DFT results

At the transition-state theory on optB88-vdW//r²SCAN+rVV10 level, (cyclopentadienyl)tris(dimethylamido)hafnium adsorbed on a full inhibitor layer of butylphosphonic acid (bound by BuPO3H2 + OH* → PC4H10O3* + H2O; 3.4 per nm²), less one molecule per cell, on amorphous SiO₂ with 4.1 OH/nm² (1.45 nm² cell, gas at 10 Pa) (remark: not checked against measurements; one patch of a glass that a learned potential made; the slab has a lower form; with estimated vibrations) shows a log10(equilibrium coverage) of the molecularly adsorbed species at 250 °C, as a fraction of sites and with reactions neglected of -2.6.